Calculated properties

Sr2PdAl7 (P-4m2)
functional: DFT (r2SCAN)
L*: 81
a* coordinate in CIELAB color space: 0.00
color parameter b*: -1
chroma C*: 1

La6IrP2Se3 (C2/m)
functional: r²SCAN+rVV10
L*: 61
a* coordinate in CIELAB color space: -6
color parameter b*: -6
chroma C*: 9

HfTiB4 (Immm)
functional: DFT (r2SCAN)
L*: 78
a* coordinate in CIELAB color space: -1
color parameter b*: 4
chroma C*: 5

BaAgF4 (Cmcm)
functional: DFT (r2SCAN)
L*: 70
a* coordinate in CIELAB color space: -4
color parameter b*: 84
chroma C*: 84

MoAs2S (C2/m)
functional: DFT (r2SCAN)
L*: 73
a* coordinate in CIELAB color space: -2
color parameter b*: 0.00
chroma C*: 2

Y2MgNi (P4/mmm)
functional: DFT (r2SCAN)
L*: 78
a* coordinate in CIELAB color space: -4
color parameter b*: 2
chroma C*: 4

BaMg5Cu2 (Immm)
functional: DFT (r2SCAN)
L*: 88
a* coordinate in CIELAB color space: -1
color parameter b*: 4
chroma C*: 5

Pd2TiIn (P63/mmc)
functional: DFT (r2SCAN)
L*: 76
a* coordinate in CIELAB color space: 2
color parameter b*: 3
chroma C*: 4

SrPd6Ga4 (P-6m2)
functional: DFT (r2SCAN)
L*: 78
a* coordinate in CIELAB color space: 1
color parameter b*: 2
chroma C*: 2

Cu3AgZn2 (C2/m)
functional: DFT (r2SCAN)
L*: 90
a* coordinate in CIELAB color space: 7
color parameter b*: 24
chroma C*: 25

La2IrZn (Amm2)
functional: DFT (r2SCAN)
L*: 77
a* coordinate in CIELAB color space: 0.00
color parameter b*: 3
chroma C*: 3

NaTl2Rh3O8 (R3m)
functional: DFT (r2SCAN)
L*: 55
a* coordinate in CIELAB color space: 1
color parameter b*: -10
chroma C*: 10